P4/nmm Ta2Se(001) on F-43m GaSb(110) by r²SCAN+rVV10 (remark: this method failed a lab check: work of separation) → interface separation energy 0.295 J/m²
F-43m ZnS(110) on Cmcm Ta3N5(001), fit 2 by r²SCAN+rVV10 → interface separation energy 1.43 J/m², shortest interatomic distance across the interface 1.97 Å, interface dipole 0.978 eV
hexagonal ZrNi₃(0001) on top of hexagonal WSe₂(0001) by r²SCAN+rVV10 with HSE06 band edges (remark: this method failed a lab check: a barrier's change between two metals on one substrate) → barrier height Φ_Bn 0.613 eV, barrier height Φ_Bp 0.802 eV
2D heterostructure MgAl₂Se₄/SnSe₂ by r²SCAN+rVV10 with HSE06 band edges (remark: unreliable, as it has next to no gap; this method failed a lab check: barrier for holes) → band offset VBM(bottom layer) − VBM(top layer) -0.935 eV
P-1 In4Sn3O12(001) on C2/c Y2SiO5(11-1) by r²SCAN+rVV10 → interface separation energy 1.78 J/m², shortest interatomic distance across the interface 2.02 Å, interface dipole 1.20 eV
lanthanum zirconate (space group Fd-3m) by r²SCAN → computed band gap 4.6 eV
SrSi in contact with SiGe(110) by r²SCAN → interfacial energy γ 0.498 J/m²
hexagonal WSe₂(0001) deposited on tetragonal TlInSe₂(110) by r²SCAN+rVV10 → interface separation energy 0.259 J/m², shortest interatomic distance across the interface 3.54 Å, interface dipole 0.117 eV
Pm-3m TbZn(110) on P3121 GeO2(10-11) by r²SCAN+rVV10 with HSE06 band edges (remark: this method failed a lab check: a barrier's change between two metals on one substrate; 4f levels left out) → barrier height Φ_Bn 0.235 eV, barrier height Φ_Bp 5.20 eV
HfO₂(011) (Pbca) deposited on cubic ZrO₂(110) by r²SCAN+rVV10 → interface separation energy 2.15 J/m², shortest interatomic distance across the interface 1.97 Å, interface dipole 0.701 eV
stack of two NiO₂ monolayers by r²SCAN+rVV10 → separation work 0.330 J/m², interfacial shear stiffness 26.4 GPa/nm, vdW gap between facing atomic planes 2.49 Å
2D heterostructure ZrSeS/MgAl₂Se₄ by r²SCAN+rVV10 (remark: unreliable, as it has next to no gap) → binding energy per unit area 12.3 meV Å⁻², interlayer distance 3.51 Å, interface dipole 0.194 eV
GaAs/Ga₀.₆₈₇₅Al₀.₃₁₂₅As interface, coherently strained to (001)-oriented AlAs₀.₈₇₅P₀.₁₂₅ by HSE06+SOC → band offset CBM(second layer) − CBM(first layer) 0.235 eV, band offset VBM(first layer) − VBM(second layer) 0.181 eV, computed band gap of the first layer 1.31 eV, computed band gap of the second layer 1.73 eV
tetragonal BiOI(001) on an orthorhombic Ta₃N₅(001) substrate by r²SCAN+rVV10 with HSE06 band edges → band offset VBM(film) − VBM(substrate) -1.95 eV, band offset CBM(film) − CBM(substrate) -2.17 eV
cubic Au(110) deposited on tetragonal Sm₂O₂Te(102), fit 3 by r²SCAN+rVV10 (remark: this method failed a lab check: work of separation) → interface separation energy 1.24 J/m²
cubic Cu(110) deposited on orthorhombic Sr₂Ta₂O₇(010) by r²SCAN+rVV10 (remark: this method failed a lab check: work of separation) → interface separation energy 0.706 J/m²